Computed values

r²SCAN run on oxygen interstitial (O_i) in a-In-Ga-Zn-O with In:Ga:Zn = 2:1:2, at a site where it rests at charge 0 as a peroxide ion, with O bonded to Zn at 2.10 Å, In at 2.20 Å, In at 2.21 Å, and O bonded to In at 2.28 Å, In at 2.41 Å, In at 2.51 Å (remark: a learned potential made the glass; not checked against measurements, and a related check on crystals missed; one site in one model) finished: transition level above valence band (0/-2) = 0.53 eV
dielectric-dependent range-separated hybrid r2SCAN run on V_Se in free-standing monolayer GaSe (remark: such values missed their lab check) finished: transition level above valence band (0/-1) = 2.59 eV, transition level below conduction band (0/-1) = 1.15 eV, transition level relative to the vacuum level (0/-1) = -4.21 eV, transition level above valence band (-1/-2) = 3.29 eV, transition level below conduction band (-1/-2) = 0.45 eV, transition level relative to the vacuum level (-1/-2) = -3.51 eV
DD-r2SCAN run on 4H-SiC, O_C, C k-site, spin moment 1 μB at q = +1, 0 μB at q = 0, not the ground-state structure at q = +1 but a metastable one finished: transition level above valence band (+1/0) = 2.48 eV, transition level below conduction band (+1/0) = 1.02 eV
HISS run on monoclinic HfO2 (space group P21/c), C on O's site next to interstitial H, on the O site with 3 Hf neighbours at a mean 2.08 Å, net spin 0 μB at charge +3 and 1 μB at charge +2, in a metastable form at charge +3 (remark: it has rearranged away from the named sites; one charge is never the lowest (negative U); this method missed its lab check) finished: transition level above valence band (+3/+2) = 2.95 eV, transition level below conduction band (+3/+2) = 3.63 eV
r²SCAN run on Si-I, Cr_Si, global-minimum configuration found for each charge state (remark: one charge would lose its carrier to a band) finished: transition level above valence band (0/-1) = 0.79 eV, pressure coefficient of the transition level's height above the valence band (0/-1) = -2 meV/GPa, pressure coefficient of the transition level's depth below the conduction band (0/-1) = -16 meV/GPa
HSE06 run on rhombohedral BaTiO3 (space group R3m), interstitial As (remark: a lower state may be missing; the host's gap is unsure; this method missed its lab check) finished: transition level above valence band (+3/+1) = 3.24 eV, transition level below conduction band (+3/+1) = 1.05 eV, transition level above valence band (+1/-1) = 3.37 eV, transition level below conduction band (+1/-1) = 0.91 eV
r2SCAN with HSE06 band edges run on wurtzite AlN (space group P63mc), C_N (remark: a charge may not be stable; an unsure finite-size correction; the host's gap may be too narrow; this method missed its lab check) finished: transition level above valence band (+5/+1) = 0.12 eV, transition level below conduction band (+5/+1) = 5.48 eV
dielectric-dependent range-separated hybrid r2SCAN run on substrate-free 1L 2H-MoTe2 with one Se adatom (remark: the defect holds the carrier little better than the perfect sheet does; a charge is only barely stable; such values missed their lab check) finished: transition level above valence band (0/-1) = 1.76 eV, transition level below conduction band (0/-1) = 0.15 eV, transition level relative to the vacuum level (0/-1) = -3.64 eV
r2SCAN with HSE06 band edges run on Y3Al5O12 garnet, Ta_Al, Wyckoff 16a site, 6-fold coordinated by O, mean neighbour distance 1.92 Å (remark: spin-orbit coupling matters here, and is left out; less sure for a partly filled d or f shell; the host's gap may be too narrow) finished: transition level above valence band (+2/+1) = 4.71 eV, transition level below conduction band (+2/+1) = 1.54 eV, transition level above valence band (+1/0) = 5.48 eV, transition level below conduction band (+1/0) = 0.77 eV, transition level above valence band (0/-1) = 5.75 eV, transition level below conduction band (0/-1) = 0.51 eV
r2SCAN with HSE06 band edges run on rutile TiO2, Pt_i (remark: a lower state may be missing; spin-orbit coupling matters here, and is left out; less sure for a partly filled d or f shell; the host's gap is unsure) finished: transition level above valence band (+4/+2) = 2.29 eV, transition level below conduction band (+4/+2) = 1.08 eV
r2SCAN+rVV10 with HSE06 band edges run on zinc blende InP (space group F-43m), Al_i (remark: a lower state may be missing; an unsure finite-size correction) finished: transition level above valence band (+3/+2) = 0.73 eV, transition level below conduction band (+3/+2) = 0.68 eV
r2SCAN with HSE06 band edges + a hydrogenic model with r2SCAN's band mass run on CuAu-ordered GaAlAs2, Si_Al, chemically ordered alloy (remark: not converged with the cell's size; this method missed its lab check) finished: transition level above valence band (+1/0) = 1.83 eV, transition level below conduction band (+1/0) = 0.02 eV
DD-RSH-CAM run on zinc-blende GaAs (space group F-43m), interstitial C (remark: a lower state may be missing; spin-orbit coupling matters here, and is left out; this method missed its lab check) finished: transition level above valence band (+1/0) = 0.59 eV, transition level below conduction band (+1/0) = 0.98 eV, transition level above valence band (0/-1) = 1.07 eV, transition level below conduction band (0/-1) = 0.50 eV
HSE06 run on ZnTe (space group F-43m), Cr_i (remark: a lower state may be missing; spin-orbit coupling matters here, and is left out; less sure for a partly filled d or f shell; a charge may not be stable; this method missed its lab check) finished: transition level above valence band (+2/+1) = 0.16 eV, transition level below conduction band (+2/+1) = 2.16 eV
HSE06 run on beta-Si3N4 (space group P63/m), Nb on Si's site, net spin 1 μB at charge 0 and 2 μB at charge -1 finished: transition level above valence band (0/-1) = 3.90 eV, transition level below conduction band (0/-1) = 1.87 eV
DD-r2SCAN run on C-type Sc2O3, N_O, global-minimum configuration found for each charge state (remark: not checked against measurements) finished: transition level above valence band (+2/0) = 2.26 eV, pressure coefficient of the transition level's height above the valence band (+2/0) = -9 meV/GPa, pressure coefficient of the transition level's depth below the conduction band (+2/0) = 17 meV/GPa
DD-RSH-CAM run on tetragonal PbTiO3, Co_Pb (remark: less sure for a partly filled d or f shell; this method missed its lab check) finished: transition level above valence band (+1/0) = 0.35 eV, transition level below conduction band (+1/0) = 3.53 eV, transition level above valence band (0/-1) = 3.00 eV, transition level below conduction band (0/-1) = 0.88 eV
r2SCAN with HSE06 band edges + a hydrogenic model with r2SCAN's band mass run on beta-MoSi2 (space group P6222), Te on Si's site (remark: an unsure finite-size correction; this method missed its lab check) finished: transition level above valence band (+2/+1) = 0.53 eV, transition level below conduction band (+2/+1) = 0.01 eV, transition level above valence band (+1/0) = 0.54 eV, transition level below conduction band (+1/0) = 0.00 eV
HSE06 run on Si2ON2 (space group Cmc21), Au_i (remark: a lower state may be missing; spin-orbit coupling matters here, and is left out; the carriers may be the host's own; less sure for a partly filled d or f shell; the host's gap may be too narrow; this method missed its lab check) finished: transition level above valence band (+1/0) = 3.70 eV, transition level below conduction band (+1/0) = 2.90 eV, transition level above valence band (0/-1) = 4.05 eV, transition level below conduction band (0/-1) = 2.55 eV
rev-vdW-DF2 run on isolated W adatom on an unsupported hBN monolayer (remark: such values missed their lab check) finished: transition level above valence band (+1/0) = 1.02 eV, transition level relative to the vacuum level (+1/0) = -4.95 eV, transition level above valence band (0/-1) = 3.80 eV, transition level relative to the vacuum level (0/-1) = -2.17 eV
HISS run on β-Ga2O3 (space group C2/m), V_O, O site, CN = 3 (Ga), d_avg = 1.87 Å, M = 1 μB (q = +1), 0 μB (q = 0), metastable at q = +1 (remark: one charge is never the lowest (negative U); this method missed its lab check) finished: transition level above valence band (+1/0) = 2.70 eV, transition level below conduction band (+1/0) = 2.69 eV
rev-vdW-DF2 run on Ta_Pt in free-standing monolayer 1T-PtSe2 (remark: such values missed their lab check) finished: transition level above valence band (+1/0) = 0.73 eV, transition level below conduction band (+1/0) = 0.58 eV, transition level relative to the vacuum level (+1/0) = -5.14 eV, transition level above valence band (0/-1) = 1.50 eV, transition level below conduction band (0/-1) = -0.20 eV, transition level relative to the vacuum level (0/-1) = -4.36 eV
HSE06 run on single Zr vacancy in a freestanding 1T-ZrSe2 monolayer (remark: one charge is never the lowest in HSE06 (negative U); such values missed their lab check) finished: transition level above valence band (+2/+1) = 0.17 eV, transition level below conduction band (+2/+1) = 1.03 eV, transition level relative to the vacuum level (+2/+1) = -6.01 eV, transition level above valence band (+1/0) = -0.22 eV, transition level below conduction band (+1/0) = 1.43 eV, transition level relative to the vacuum level (+1/0) = -6.40 eV
r2SCAN with HSE06 band edges + a polaron self-interaction correction run on ZnInGaO4 (space group R3m), Nb on In's site (remark: less sure for a partly filled d or f shell; the host's gap may be too narrow) finished: transition level above valence band (+2/+1) = 2.54 eV, transition level below conduction band (+2/+1) = 0.48 eV